Simulation summary

Formula	Space group	Case	Theory	Remark	Result
amorphous InGaZnO_x (In/Ga/Zn molar ratio 3/1/1)	-	O atom (neighbours Zn at 2.05 Å (which has 4 O), Zn at 2.08 Å (4 O), In at 2.10 Å (5 O), In at 2.16 Å (4 O); 2.46 Å from the defect) at an O vacancy (charge +2; the missing O was bonded to 3 In and 1 Zn; nearest metals In at 2.5 Å, In at 2.6 Å, Zn at 2.7 Å, In at 2.9 Å and In at 3.4 Å)	LAK with a full core hole on r²SCAN geometries	such values missed their lab check; a learned potential made the glass	shift in the O K-edge absorption threshold with respect to the same atom without the defect -0.06 eV; shift in the center of gravity of the O K-edge absorption relative to the same atom without the defect -0.13 eV
untwisted (0°) GaSe bilayer with AbbA BccB interlayer registry	-	-2% in-plane biaxial strain, sites labeled bottom to top, uppercase for anions and lowercase for cations	r²SCAN+rVV10	not checked against measurements	highest valence-band energy minus the top-side vacuum energy, at 0.17 of the way from the Γ point to the K point -5.856 eV; VBM weight on layer 1 from the bottom 49 %; VBM weight on layer 2 from the bottom 51 %; M-valley conduction band edge Ec relative to the vacuum level on the upper side -3.548 eV; fraction of the CBM probability density in layer 1 from the bottom 54 %; fraction of the CBM probability density in layer 2 from the bottom 46 %
2H-AlN	-	point defect Re_Al, charge +2, spin 1, about C3v symmetry, nucleus: Al with 4 N at 1.86 to 1.95 Å, 3.19 Å from the atom with the most spin, mean of 6 alike	r²SCAN on HSE06 geometries	the isotropic part lacks core polarization	isotropic component of the aluminum-27 hyperfine interaction 10.6 MHz; ²⁷Al dipolar hyperfine coupling b (A∥ = a_iso + 2b) 1.26 MHz
Ni(PF3)3(a) → Ni(PF3)2(a) + PF3(a) at the Al-terminated NiAl(100) surface	-	-	RPBE//rev-vdW-DF2	only an estimate, as no saddle converged	activation barrier relative to the adsorbed reactant 0.73 eV
hydroxylated (0001) surface of hexagonal La2O3 with 10.0 OH groups per square nanometer	-	band of the Hf-Cl stretch of Cl bonded to Hf (one mode per cell) at the reacting site after the step O-H* + O-HfCl3* → (O)2HfCl2* + HCl (earlier: HfCl4 binds at O-H and loses Cl as HCl), supercell cross-section 1.2 nm²	GGA-PBEsol	such values missed their lab check in r2SCAN+rVV10; one of several forms of this termination; the product may have lower forms; less sure, as it couples to atoms that were held	wave number (harmonic) 318 cm-1
monoclinic ZrO2	P21/c	Bi on Zr's site, charge 0, spin 1/2, about C1 symmetry, nucleus: O with 2 Zr at 2.05 to 2.14 Å and 1 Bi at 2.13 Å, 2.13 Å from the atom with the most spin	HSE	this charge is never the stable one	¹⁷O principal hyperfine coupling constant (smallest in magnitude) -28.3 MHz; principal component of A(¹⁷O) with the second-largest magnitude -28.5 MHz; ¹⁷O HFC principal value Aii (greatest in magnitude) -83.5 MHz; core-polarization contribution to the ¹⁷O isotropic hyperfine coupling constant 15.1 MHz
atomic W incorporated interstitially in a-C:H ([H] = 36 at.%)	-	defect charge +1, EF at mid-gap, mean over cells (lowest-energy site in each)	PBEsol on r²SCAN geometries	not checked against measurements; the glass is a bond-switching model; the glass settled further in some cells	solution energy with bulk tungsten as the reference state 3.95 eV; solution energy relative to an isolated W atom -5.19 eV
Re	P6_3/mmc	free-standing (0001) nanofilm (thickness 1.78 nm), number of atomic layers N = 8	RPBE on rescaled r²SCAN geometries	this method missed its lab check on elements' work functions	work function 4.74 eV